DFT results

Q: What does PBEsol give for KRbCdZn2Se4 (space group Cm) (on the lattice of KRbMgZn2Se4) (remark: without LO-TO splitting)?
A: The highest Γ-point phonon frequency is 237 cm^-1.